Computed values

Crystal  System  Method  Minimum C-Cu distance [Å]  Q_Bader of solute C [e]  Increase in normal expansion over the pure, solute-free grain boundary [Å]
fcc Cu Σ5 (210)[001] symmetric tilt grain boundary with C segregant  interstitial, 3.5 solute atoms per nm²  DFT-r2SCAN  2.04  -0.99  0.09